Simulation summary

Within PBE, LaPS (space group Imm2, #44) is found to have a calculated density of 4.89 g/cm³, a formation energy with respect to competing phases of 56 meV/atom and a cohesive energy of 5.21 eV per atom.
Within r2SCAN, KCr2O3 (space group R-3m, #166) is found to have a calculated density of 4.50 g/cm³, a cohesive energy of 4.79 eV per atom and a density of states at the Fermi energy of 0.031 per eV per atom.
CaNiGeH (space group P4/nmm, #129) was studied in r2SCAN, where its calculated density equals 4.67 g/cm³, its formation energy with respect to competing phases equals 30 meV/atom, its cohesive energy equals 3.81 eV per atom and its density of states at the Fermi energy equals 0.32 per eV per atom.
Within r2SCAN, NiBe3 (space group I4/mmm, #139) is found to have a calculated density of 4.26 g/cm³, a formation energy with respect to competing phases of 12 meV/atom, a cohesive energy of 4.30 eV per atom and a density of states at the Fermi energy of 0.23 per eV per atom.
Within r2SCAN, CsLi2Mn3Sn3 (space group Cmmm) is found to have a calculated density of 3.30 g/cm³, a cohesive energy of 2.17 eV per atom and a density of states at the Fermi energy of 0.441 per eV per atom.
Cs2WSe4 (space group Fd-3m) was studied in r2SCAN, where its calculated density equals 1.67 g/cm³, its formation energy with respect to competing phases equals 140 meV/atom and its cohesive energy equals 3.70 eV per atom.
Within r2SCAN, CaBi3O4Te2 (space group C2, #5) (non-spin-polarized) is found to have a calculated density of 7.84 g/cm³, a cohesive energy of 3.84 eV per atom and a density of states at the Fermi energy of 0.153 per eV per atom.
Within r2SCAN+rVV10, CsSrBi (space group P63/mmc, #194) is found to have a calculated density of 5.91 g/cm³ and a cohesive energy of 2.59 eV per atom.
BaInPbH (space group P3m1, #156) was studied in r2SCAN, where its calculated density equals 6.90 g/cm³ and its cohesive energy equals 2.94 eV per atom.
Within r2SCAN, CrFe2Co2B5 (space group P21/m, #11) is found to have a calculated density of 7.01 g/cm³, a formation energy with respect to competing phases of 25 meV/atom, a cohesive energy of 5.60 eV per atom and a density of states at the Fermi energy of 0.32 per eV per atom.
Within optB86b-vdW, Si2H3F5 (space group R3m) is found to have a calculated density of 1.67 g/cm³ and a formation energy with respect to competing phases of 37 meV/atom.
FrFeF4 (space group Pmma, #51) was studied in r2SCAN+U, where its calculated density equals 5.70 g/cm³ and its formation energy with respect to competing phases equals -26 meV/atom.